Simulation summary

Sr2CdO2I2 [C2/m]; r2SCAN+rVV10; K_0 39 GPa
BaPbTe2 [P4/mmm]; PBEsol; K_0 37 GPa
Pd8Ag [I4/mmm]; SevenNet-l3i5 (machine-learned potential); K_0 158 GPa
ordered Mg0.25Cd0.75S0.875Se0.125 [P3m1]; SevenNet-0 (machine-learned potential); K_0 50 GPa
Y2LaScS6 [C2/m]; SevenNet-0 (machine-learned potential); K_0 63 GPa
K4Sn4As2SbP [Cm]; PET-OMat-S (machine-learned potential); K_0 24 GPa
Ta4AlSn [I422]; r2SCAN; K_0 185 GPa
Cu4Sn [R-3m]; r2SCAN; K_0 107 GPa
CuY2PSe2 [I-4m2]; SevenNet-0 (machine-learned potential) (remark: doubtful: the cell is unstable against strain in DFT); K_0 53 GPa
WRu4 [I4/m]; MACE-MPA-0 (machine-learned potential); K_0 329 GPa
ordered W1.5Mo1.5Ni [P4mm]; r2SCAN; K_0 272 GPa
Mg2RhAl [P63/mmc]; HISS; K_0 90 GPa
SrPb2Te3 [P-3m1]; HSE06; K_0 39 GPa
Si3CoPt4 [C2/m]; PET-OMat-S (machine-learned potential); K_0 165 GPa
CoPt3 [P4/nmm]; PBEsol; K_0 271 GPa
Ni8Ag [I4/mmm]; MACE-MPA-0 (machine-learned potential); K_0 182 GPa
CsNa2Bi [Fm-3m]; LDA; K_0 20 GPa
ordered SrSe0.25Te0.75 [Cmmm], on the lattice of Ca4SeTe3; PET-MAD-S 1.6 (machine-learned potential); K_0 64 GPa
MnFe5CoGe [P2/m], P2/m order with 32% unlike pairs; SevenNet-0 (machine-learned potential); K_0 142 GPa
Lu2CrAlO6 [P4/mmm]; HSE06 (remark: not the ground state); K_0 221 GPa
ordered GeSe0.25Te0.75 [Pm]; PBEsol; K_0 45 GPa
ordered Hg0.5Zn0.5Se0.5Te0.5 [Pmm2]; PBEsol+D3(BJ)+U; K_0 56 GPa
Ru3CuAl4 [Pmmm]; PET-OMat-S (machine-learned potential); K_0 174 GPa
Cd7Se6Te [R3m]; MACE-MPA-0 (machine-learned potential); K_0 38 GPa
CSe2 (carbon diselenide) [Cmce], at 4 GPa; r2SCAN+D3(BJ); K_0 27 GPa
TiAg [Pm-3m]; PBEsol; K_0 126 GPa
MnFe3Ga4 [P4/mmm]; LDA; K_0 207 GPa
HfTa6Nb2 [P-3m1]; PET-OMat-S (machine-learned potential); K_0 164 GPa
Nb7Ir [R-3m]; PBEsol; K_0 207 GPa
Fe2Mn5 [Immm]; MACE-MPA-0 (machine-learned potential); K_0 159 GPa
NOF (nitrosyl fluoride) [P212121]; SevenNet-0+D3(BJ) (machine-learned potential) (remark: doubtful: it relaxed to a cell whose proportions differ from the given one's by over 8%); K_0 16 GPa
ordered GaSb0.5P0.5 [Pmc21], on the lattice of Ga2AsP; r2SCAN; K_0 112 GPa